DFT results

Task: estimate the PBEsol ΔSCF on r²SCAN geometries result for an Al atom (bonded to 5 O at 1.84 to 1.94 Å and 1 N at 2.11 Å; 2.0 Å into the amorphous Al2O3 from the electrode's outer plane) in a stack of metal-insulator-metal stack (amorphous Al2O3, TiN(001) electrodes, O excess of 5.2 atoms/nm²) (remark: atoms' shifts narrowly missed their lab check; one small model of the interface; the stack has a lower, rebuilt form; the oxide's binding energies are probably too high).
Answer: core-level Al 2p binding energy (from the Fermi level, calibrated to one measured line) 74.32 eV

Task: estimate the PBEsol ΔSCF on r²SCAN geometries result for an added Al atom (bonded to 2 O at 1.77 to 1.81 Å and 2 N at 1.86 to 1.90 Å; 0.9 Å outside the electrode's outer plane) at Al on Ti's site (0.9 Å outside the electrode's outer plane) in a stack of metal-insulator-metal stack (amorphous HfO2, TiN(001) electrodes, O excess of 5.2 atoms/nm²) (remark: atoms' shifts narrowly missed their lab check; one small model of the interface; the stack has a lower, rebuilt form; includes a wider rearrangement of the stack; atoms move off their sites; the oxide's binding energies are probably too high).
Answer: core-level Al 2p binding energy (from the Fermi level, calibrated to one measured line) 73.50 eV

Task: estimate the r²SCAN ΔSCF result for an Al atom (bonded to 3 O at 1.76 to 1.81 Å and 1 N at 1.87 Å; bonded to the added N; 3.1 Å into the amorphous Al2O3 from the electrode's outer plane) at interstitial N (1.3 Å outside the electrode's outer plane) in a stack of Mo(110)/a-Al2O3/Mo(110) (+6.2 O/nm²) (remark: atoms' shifts narrowly missed their lab check; one small model of the interface; the stack has a lower, rebuilt form; includes a wider rearrangement of the stack; the oxide's binding energies are probably too high).
Answer: core-level Al 2p binding energy (from the Fermi level, calibrated to one measured line) 74.31 eV

Q: What does PBEsol ΔSCF on r²SCAN geometries give for an Al atom (bonded to 4 O at 1.77 to 1.85 Å; 3.6 Å into the amorphous Al2O3 from the electrode's outer plane) in a stack of metal-insulator-metal structure with W(110) electrodes and an amorphous Al2O3 dielectric (remark: atoms' shifts narrowly missed their lab check; one small model of the interface; the stack has a lower, rebuilt form; the oxide's binding energies are probably too high)?
A: The core-level Al 2p binding energy (from the Fermi level, calibrated to one measured line) is 75.65 eV.

Task: estimate the LAK ΔSCF on r²SCAN geometries result for an Al atom (bonded to 12 Ti at 2.82 to 3.06 Å; 4.1 Å into the electrode from the electrode's outer plane) in a stack of Ti3AlC(001)/m-HfO2(001)/Ti3AlC(001) stack (remark: atoms' shifts narrowly missed their lab check; one small model of the interface; the stack's own moments are left out).
Answer: core-level Al 2p binding energy (from the Fermi level, calibrated to one measured line) 72.18 eV